Computed values

Calculations on TmAu (space group Cmcm, No. 63) with r²SCAN (remark: 4f levels left out) yield a calculated band gap of 0.00 eV.

Calculations on Cd3ZnTe4 (space group P-43m, No. 215) with HSE06 yield a calculated band gap of 1.71 eV.

Calculations on Ca2AsBr (space group R-3m, No. 166) with HSE06 yield a calculated band gap of 2.20 eV.

Calculations on ZnGa2SnP4 (space group I-42m, No. 121) with r²SCAN yield a calculated band gap of 1.58 eV.

With HSE06, we obtain for beta-As2Te3 (space group R-3m, No. 166) a calculated band gap of 0.55 eV. In experiments on As2Te3 (amorphous), the optical gap is 0.83 eV (298 K, from (αħω)^1/2 extrapolation).

Calculations on KCa7V8O16 (space group C2, No. 5) with HSE06 yield a calculated band gap of 1.67 eV.

With r²SCAN, we obtain for Ba24FeSn7O40 (space group C2, No. 5) a calculated band gap of 1.02 eV.

Calculations on Pd4Cu5Al (space group P4/mmm, No. 123) with r²SCAN yield a calculated band gap of 0.00 eV.

With r²SCAN, we obtain for Sc3CoIn2 (space group P4/mmm, No. 123) a calculated band gap of 0.00 eV.

With r²SCAN+rVV10, we obtain for Y6GaTe3Se2 (space group C2/m) a calculated band gap of 0.00 eV.

With r²SCANh, we obtain for Cu24Ta8TeSe31 (space group R3m, No. 160) a calculated band gap of 2.36 eV.

Calculations on Ag16BiCu8P7S32 (space group I-4) with r²SCANh yield a calculated band gap of 1.11 eV.